According to HSE06 hybrid DFT, Y3LuO in Pm-3m has a volume per atom of 24.1 Å³/atom.
At the GGA-PBEsol level, HfZr2Ru3 in P4/mmm (-4.5% uniaxial strain along [001]) (remark: without LO-TO splitting) shows a highest-frequency Γ mode without LO–TO splitting of 280 cm-1.
In experiments on AlAgSe2 (chalcopyrite, I-42d), the density is 5.07 g/cm³ (X-ray). At the HSE06 hybrid DFT level, AlAgSe₂ in P4₂/m shows an a-axis length of 6.524 Å, a c of 6.159 Å, a mass per unit volume of 3.709 g/cm3 and a nearest-neighbor distance averaged over all atoms of 2.436 Å.
At the r2SCAN meta-GGA level, ZnCdHfO4 in Amm2 shows an ε_∞ (isotropic average) of 4.420 and a polarization-averaged long-wavelength refractive index of 2.102.
According to SevenNet-l3i5 (machine-learned potential), In5AlP4Sb2 in P3m1 has a lowest Γ-point phonon frequency excluding acoustic modes (imaginary reported as negative) of 21.21 cm-1.
At the HSE06 hybrid DFT level, AuNb₃ in Pm-3n ((111) plane strained biaxially by -1.5%) (remark: without LO-TO splitting) shows a highest-frequency Γ mode without LO–TO splitting of 221 cm-1.
According to MACE-MPA-0 (machine-learned potential), PdSr₂ in I4/mmm has a B_0 of 21 GPa.
According to r2SCAN meta-GGA, SnInCu₂Pd₂ in I4mm ((110) in-plane biaxial strain of +1.6%, no out-of-plane cell relaxation) has a nearest-neighbor distance averaged over all atoms of 2.666 Å, a shortest Pd–neighbor distance in the first coordination shell of 2.625 Å and a distance from Pd to its farthest first-shell neighbor of 2.899 Å.